When rhombohedral LiScS₂ (R-3m) (-2% (0001) biaxial strain) is calculated with DFT (r2SCAN) (remark: without LO-TO splitting), the maximum zone-center phonon frequency (no LO-TO splitting) is 386 1/cm.
When InScMn2O6 (P-3m1) is calculated with DFT-PBE (remark: doubtful: it includes the strain energy of another functional's geometry), the ΔHf is -2.14 eV atom⁻¹.